Task: estimate the r2SCAN on HSE06 geometries result for a defect pair of a F atom occupying an O lattice site and a Sr atom occupying a Hf lattice site (F_O–Sr_Hf) in m-hafnium oxide (charge 0, spin 1/2, on the O site with 3 Hf at a mean 2.08 Å, about C1 symmetry, nucleus: Sr with 1 F at 2.30 Å and 6 O at 2.31 to 2.47 Å, part of the defect, 2.37 Å from the atom with the most spin) (remark: this charge is never the stable one).
Answer: Voronoi atomic spin population ρ 0.018 electrons

Q: What does DFT-HSE06 give for a defect pair of a Ge atom occupying an Y lattice site and a native O interstitial (Ge_Y–O_i) in cubic yttrium oxide (charge 0, spin 1/2, on the Y site with 6 O at a mean 2.28 Å, about C1 symmetry, nucleus: Y with 7 O at 2.17 to 3.03 Å, 2.17 Å from the atom with the most spin) (remark: this charge is never the stable one)?
A: The Voronoi atomic spin population ρ is -0.010 electrons, the PAW-sphere s spin population of the atom is -0.001 electrons, the local p-channel spin population (PAW-sphere projection) is -0.004 electrons and the atomic d spin population ρ_d (PAW sphere) is -0.012 electrons.